When the reaction HfCp(NMe2)3 → Hf(C5H5)(NMe2)2* + NMe2* (HfCp(NMe2)3 = (cyclopentadienyl)tris(dimethylamido)hafnium) on bare amorphous HfO2 (1.19 nm² cell, gas at 10 Pa) is calculated with transition-state theory on HSE06-D3(BJ)//r2SCAN+rVV10 (remark: r2SCAN+rVV10 missed its lab check on sticking probabilities; crowded by its periodic images; one patch of a glass that a learned potential made), the log10 of the net rate per site in s⁻¹, ignoring competing reactions (150 °C) is 4.1, the log10 of the net rate per site in s⁻¹, ignoring competing reactions (250 °C) is 4.1, the log10 of the net rate per site in s⁻¹, ignoring competing reactions (350 °C) is 4.0 and the log10 of the net rate per site in s⁻¹, ignoring competing reactions (450 °C) is 4.0.

When the reaction RuCpEt(CO)2 → RuC9H10O2* (in which its C bonds to the surface's N; RuCpEt(CO)2 = dicarbonyl(cyclopentadienyl)(ethyl)ruthenium) on TiN (100), bare (1.16 nm² of surface per supercell) is calculated with rev-vdW-DF2//r2SCAN+rVV10 (remark: not checked against measurements), the reaction energy (from the separated reactants to the adsorbed products) is -1.04 eV.